Computed values

When lanthanum-doped monoclinic HfO2, S.G. P21/c, 6.25% cation-site doping, O-site vacancies 1.56% compensating and 1.56% uncompensated (zero stress, one Hf30La2O62 special quasirandom structure (SQS)) is calculated with r2SCAN+rVV10, the Z*(La), mean is 3.99 e, the Z*(Hf), mean is 5.09 e and the Z*(O), mean is -2.59 e.
When tetragonal (P42/nmc) ZrO2 with La on 6.25% of the cation sites and F on 3.12% of the anion sites (stress-free, one quasi-random Zr30La2O62F2 cell) is calculated with r2SCAN+rVV10, the Z*(La), mean is 4.25 e, the Z*(Zr), mean is 5.41 e, the Z*(O), mean is -2.71 e and the Z*(F), mean is -1.58 e.
We ran r2SCAN+rVV10 on polar orthorhombic (Pca21) HfO2 with La on 6.25% of the cation sites, Al on 6.25% of the cation sites and compensating vacancies on 3.12% of the O sites (stress-free, one quasi-random Hf28La2Al2O62 cell) (remark: the polar phase is strongly distorted) and found that its Z*(La), mean is 4.22 e, its Z*(Hf), mean is 5.12 e, its Z*(Al), mean is 3.34 e and its Z*(O), mean is -2.56 e.
We ran r2SCAN+rVV10 on monoclinic P21/c ZrO2 co-doped with La (6.25%) and Nb (6.25%) on the cation sublattice (zero stress, one Zr28La2Nb2O64 special quasirandom structure (SQS)) and found that its Z*(La), mean is 4.36 e, its Z*(Zr), mean is 5.34 e, its Z*(Nb), mean is 6.32 e and its Z*(O), mean is -2.67 e.
We ran r2SCAN+rVV10 on P42/nmc tetragonal ZrO2, La on 12.5% of cation sites, compensating O vacancies on 3.12% of O sites (+2% biaxial strain relative to the polar phase's (111) plane, lowest-energy orientation for this phase, one Zr28La4O62 SQS cell) (remark: the tetragonal cell is distorted, and is tetragonal only on average) and found that its Z*(La), mean is 4.22 e, its Z*(Zr), mean is 5.32 e and its Z*(O), mean is -2.67 e.
When polar orthorhombic (Pca21) Hf0.75Zr0.25O2 with La on 12.5% of the cation sites and compensating vacancies on 3.12% of the O sites (zero stress, one Hf21Zr7La4O62 special quasirandom structure (SQS)) is calculated with r2SCAN+rVV10, the Z*(La), mean is 4.26 e, the Z*(Hf), mean is 5.18 e, the Z*(Zr), mean is 5.26 e and the Z*(O), mean is -2.62 e.
When t-phase ZrO2 (space group P42/nmc) with 6.25 cation% La and 6.25 cation% Ta (-2% biaxial strain relative to the polar phase's (001) plane, lowest-energy orientation for this phase, one Zr28La2Ta2O64 SQS cell) is calculated with r2SCAN+rVV10, the Z*(La), mean is 4.29 e, the Z*(Zr), mean is 5.45 e, the Z*(Ta), mean is 6.12 e and the Z*(O), mean is -2.71 e.
When polar orthorhombic (Pca21) ZrO2 with La on 6.25% of the cation sites and compensating vacancies on 1.56% of the O sites, with the dopants filling adjacent cation planes in turn, normal to the polar phase's c axis (stress-free, Zr30La2O63 cell) is calculated with r2SCAN+rVV10, the Z*(La), mean is 4.27 e, the Z*(Zr), mean is 5.36 e and the Z*(O), mean is -2.69 e.
We ran r2SCAN+rVV10 on P42/nmc tetragonal HfO2, La on 6.25% of cation sites, compensating O vacancies on 1.56% of O sites (0% biaxial strain relative to the polar phase's (111) plane, lowest-energy orientation for this phase, one Hf30La2O63 SQS cell) (remark: the tetragonal cell is distorted, and is tetragonal only on average) and found that its Z*(La), mean is 4.22 e, its Z*(Hf), mean is 5.21 e and its Z*(O), mean is -2.61 e.
We ran r2SCAN+rVV10 on t-phase HfO2 (space group P42/nmc) with 6.25 cation% La and 6.25 cation% Nb (zero stress, one Hf28La2Nb2O64 special quasirandom structure (SQS)) (remark: the tetragonal cell is distorted, and is tetragonal only on average) and found that its Z*(La), mean is 4.27 e, its Z*(Hf), mean is 5.28 e, its Z*(Nb), mean is 5.93 e and its Z*(O), mean is -2.63 e.
We ran r2SCAN+rVV10 on monoclinic ZrO2 of space group P21/c doped with La at a 6.25% cation-site fraction and H at a 3.12% anion-site fraction (zero stress, one Zr30La2O62H2 special quasirandom structure (SQS)) and found that its Z*(La), mean is 4.21 e, its Z*(Zr), mean is 5.28 e, its Z*(O), mean is -2.66 e and its Z*(H), mean is -0.95 e.
We ran r2SCAN+rVV10 on monoclinic P21/c ZrO2 co-doped with La (6.25%) and Nb (6.25%) on the cation sublattice (+2% biaxial strain relative to the polar phase's (001) plane, lowest-energy orientation for this phase, one Zr28La2Nb2O64 SQS cell) and found that its Z*(La), mean is 4.34 e, its Z*(Zr), mean is 5.33 e, its Z*(Nb), mean is 6.31 e and its Z*(O), mean is -2.67 e.